Calculated properties

Co diffusion along the (10-12)[1-210] symmetric tilt grain boundary in hcp Ru by DFT-PBEsol (remark: the same calculation in r2SCAN missed its lab check; may depend on the cell's width) -> activation energy in the easiest direction minus the bulk value -1.13 eV, effective boundary activation energy with segregation, Q<sub>gb</sub> + E<sub>seg</sub>, minus the bulk activation energy (lowest-Q direction) -1.68 eV
Ir self-diffusion along the coincidence interface of Ir(111) with bcc Ta(110), 6:5 coincidence cell, rotation angle 19.5°, Ta strained by 0.8% and -1.3% by DFT-r2SCAN (remark: this method missed its lab check; an idealized interface; metastable, as the host can rebuild around the defect; the defect probably lies lower away from the interface; may depend on the cell's width) -> activation energy in the easiest direction minus the bulk value -1.42 eV
Al diffusion along the Σ13 (510)[001] symmetric tilt grain boundary in bcc Mo by DFT-r2SCAN (remark: this method missed its lab check; may depend on the cell's width) -> activation energy in the easiest direction minus the bulk value -1.78 eV, effective boundary activation energy with segregation, Q<sub>gb</sub> + E<sub>seg</sub>, minus the bulk activation energy (lowest-Q direction) -2.08 eV
Fe diffusion along the coincidence interface of Cu(111) with β-Si<sub>3</sub>N<sub>4</sub>(0001), 9:1 heterointerface supercell, azimuthal angle 0°, misfit strain of -0.3% and -0.3% accommodated in Si<sub>3</sub>N<sub>4</sub> by DFT-r2SCAN (remark: this method missed its lab check; an idealized interface; may depend on the cell's width) -> activation energy in the easiest direction minus the bulk value 0.07 eV, effective boundary activation energy with segregation, Q<sub>gb</sub> + E<sub>seg</sub>, minus the bulk activation energy (lowest-Q direction) -0.46 eV
grain-boundary diffusion of S in the fcc Ir Σ5 (001) twist boundary by RPBE (remark: the same calculation in r2SCAN missed its lab check; may depend on the cell's width) -> activation energy in the easiest direction minus the bulk value -0.58 eV, effective boundary activation energy with segregation, Q<sub>gb</sub> + E<sub>seg</sub>, minus the bulk activation energy (lowest-Q direction) -2.12 eV
Re diffusion along the Σ5 (310)[001] symmetric tilt grain boundary in fcc Rh by DFT-r2SCAN (remark: this method missed its lab check; not relaxed in its magnetic state) -> activation energy in the easiest direction minus the bulk value -2.85 eV, effective boundary activation energy with segregation, Q<sub>gb</sub> + E<sub>seg</sub>, minus the bulk activation energy (lowest-Q direction) -3.05 eV
diffusive transport of ruthenium along the Rh(111)/TiN(111) coincidence interface (TiN terminated by Ti), 16:13 heterointerface supercell, azimuthal angle 13.9°, misfit strain of -0.4% and -0.4% accommodated in TiN by DFT-r2SCAN (remark: this method missed its lab check; an idealized interface; metastable, as the host can rebuild around the defect; not relaxed in its magnetic state) -> activation energy in the easiest direction minus the bulk value -0.30 eV, effective boundary activation energy with segregation, Q<sub>gb</sub> + E<sub>seg</sub>, minus the bulk activation energy (lowest-Q direction) -0.20 eV